Simulation summary

Q: What does G0W0@ωB97X-D3(BJ)//ωB97X-D3(BJ) give for gaseous ZnCl(iPr-amd) (name: chloro(N,N'-diisopropylacetamidinato)zinc)?
A: The binding energy of occupied level 1 (counted from the highest, with levels of like energy grouped) is 8.1 eV.

Task: estimate the G0W0@ωB97X-D3(BJ)//ωB97X-D3(BJ) result for gaseous Si(NMe2)3(NEtMe) (name: tris(dimethylamino)(ethylmethylamino)silane).
Answer: binding energy of occupied level 1 (counted from the highest, with levels of like energy grouped) 8.0 eV, binding energy of occupied level 2 (counted from the highest, with levels of like energy grouped) 8.4 eV, binding energy of occupied level 3 (counted from the highest, with levels of like energy grouped) 8.6 eV, binding energy of occupied level 4 (counted from the highest, with levels of like energy grouped) 11.7 eV, binding energy of occupied level 5 (counted from the highest, with levels of like energy grouped) 12.0 eV and binding energy of occupied level 6 (counted from the highest, with levels of like energy grouped) 12.2 eV

Task: estimate the G0W0@ωB97X-D3(BJ)//ωB97X-D3(BJ) result for gaseous SnCl4 (name: tin tetrachloride).
Answer: binding energy of occupied level 1 (counted from the highest, with levels of like energy grouped) 12.4 eV

Task: estimate the G0W0@ωB97X-D3(BJ)//ωB97X-D3(BJ) result for gaseous La(allyl)3 (name: tris(allyl)lanthanum) (remark: not checked against measurements).
Answer: binding energy of occupied level 1 (counted from the highest, with levels of like energy grouped) 7.3 eV, binding energy of occupied level 2 (counted from the highest, with levels of like energy grouped) 7.6 eV, binding energy of occupied level 3 (counted from the highest, with levels of like energy grouped) 10.7 eV, binding energy of occupied level 4 (counted from the highest, with levels of like energy grouped) 11.4 eV, binding energy of occupied level 5 (counted from the highest, with levels of like energy grouped) 12.7 eV and binding energy of occupied level 6 (counted from the highest, with levels of like energy grouped) 13.1 eV

Q: What does G0W0@ωB97X-D3(BJ)//ωB97X-D3(BJ) give for gaseous Hacac (name: acetylacetone (enol))?
A: The binding energy of occupied level 1 (counted from the highest, with levels of like energy grouped) is 9.2 eV, the binding energy of occupied level 2 (counted from the highest, with levels of like energy grouped) is 10.0 eV, the binding energy of occupied level 3 (counted from the highest, with levels of like energy grouped) is 12.7 eV, the binding energy of occupied level 4 (counted from the highest, with levels of like energy grouped) is 13.2 eV, the binding energy of occupied level 5 (counted from the highest, with levels of like energy grouped) is 13.7 eV and the binding energy of occupied level 6 (counted from the highest, with levels of like energy grouped) is 14.6 eV.

Task: estimate the G0W0@ωB97X-D3(BJ)//ωB97X-D3(BJ) result for gaseous ZrCpH2 (name: (cyclopentadienyl)dihydridozirconium) (remark: not checked against measurements).
Answer: binding energy of occupied level 1 (counted from the highest, with levels of like energy grouped) 6.6 eV, binding energy of occupied level 2 (counted from the highest, with levels of like energy grouped) 9.2 eV, binding energy of occupied level 3 (counted from the highest, with levels of like energy grouped) 9.6 eV, binding energy of occupied level 4 (counted from the highest, with levels of like energy grouped) 9.8 eV, binding energy of occupied level 5 (counted from the highest, with levels of like energy grouped) 10.1 eV and binding energy of occupied level 6 (counted from the highest, with levels of like energy grouped) 13.6 eV

Task: estimate the G0W0@ωB97X-D3(BJ)//ωB97X-D3(BJ) result for gaseous RuF3 (name: ruthenium trifluoride) (remark: not checked against measurements).
Answer: binding energy of occupied level 1 (counted from the highest, with levels of like energy grouped) 10.9 eV, binding energy of occupied level 2 (counted from the highest, with levels of like energy grouped) 11.7 eV, binding energy of occupied level 3 (counted from the highest, with levels of like energy grouped) 12.1 eV, binding energy of occupied level 4 (counted from the highest, with levels of like energy grouped) 12.3 eV, binding energy of occupied level 5 (counted from the highest, with levels of like energy grouped) 12.5 eV and binding energy of occupied level 6 (counted from the highest, with levels of like energy grouped) 13.8 eV

Task: estimate the G0W0@ωB97X-D3(BJ)//ωB97X-D3(BJ) result for gaseous RhFCl2 (name: dichlorofluororhodium) (remark: not checked against measurements).
Answer: binding energy of occupied level 1 (counted from the highest, with levels of like energy grouped) 10.7 eV, binding energy of occupied level 2 (counted from the highest, with levels of like energy grouped) 10.8 eV, binding energy of occupied level 3 (counted from the highest, with levels of like energy grouped) 11.2 eV, binding energy of occupied level 4 (counted from the highest, with levels of like energy grouped) 11.2 eV, binding energy of occupied level 5 (counted from the highest, with levels of like energy grouped) 11.7 eV and binding energy of occupied level 6 (counted from the highest, with levels of like energy grouped) 11.7 eV

Q: What does G0W0@ωB97X-D3(BJ)//ωB97X-D3(BJ) give for gaseous GeMe3(iPr) (name: isopropyltrimethylgermane)?
A: The binding energy of occupied level 1 (counted from the highest, with levels of like energy grouped) is 9.6 eV, the binding energy of occupied level 2 (counted from the highest, with levels of like energy grouped) is 10.4 eV, the binding energy of occupied level 3 (counted from the highest, with levels of like energy grouped) is 12.1 eV, the binding energy of occupied level 4 (counted from the highest, with levels of like energy grouped) is 12.1 eV, the binding energy of occupied level 5 (counted from the highest, with levels of like energy grouped) is 13.6 eV and the binding energy of occupied level 6 (counted from the highest, with levels of like energy grouped) is 14.0 eV.

Q: What does G0W0@ωB97X-D3(BJ)//ωB97X-D3(BJ) give for gaseous GaH2(OSiMe3) (name: dihydrido(trimethylsiloxo)gallium)?
A: The binding energy of occupied level 1 (counted from the highest, with levels of like energy grouped) is 10.3 eV.

Q: What does G0W0@ωB97X-D3(BJ)//ωB97X-D3(BJ) give for gaseous Ru(O)H (name: hydridooxoruthenium) (remark: not checked against measurements)?
A: The binding energy of occupied level 1 (counted from the highest, with levels of like energy grouped) is 8.8 eV, the binding energy of occupied level 2 (counted from the highest, with levels of like energy grouped) is 9.2 eV, the binding energy of occupied level 3 (counted from the highest, with levels of like energy grouped) is 9.2 eV, the binding energy of occupied level 4 (counted from the highest, with levels of like energy grouped) is 9.9 eV, the binding energy of occupied level 5 (counted from the highest, with levels of like energy grouped) is 10.4 eV and the binding energy of occupied level 6 (counted from the highest, with levels of like energy grouped) is 11.3 eV.

Q: What does G0W0@ωB97X-D3(BJ)//ωB97X-D3(BJ) give for gaseous WO2(OMe)2 (name: dimethoxodioxotungsten) (remark: not checked against measurements)?
A: The binding energy of occupied level 1 (counted from the highest, with levels of like energy grouped) is 10.9 eV, the binding energy of occupied level 2 (counted from the highest, with levels of like energy grouped) is 11.3 eV, the binding energy of occupied level 3 (counted from the highest, with levels of like energy grouped) is 11.6 eV, the binding energy of occupied level 4 (counted from the highest, with levels of like energy grouped) is 11.9 eV, the binding energy of occupied level 5 (counted from the highest, with levels of like energy grouped) is 12.4 eV and the binding energy of occupied level 6 (counted from the highest, with levels of like energy grouped) is 13.4 eV.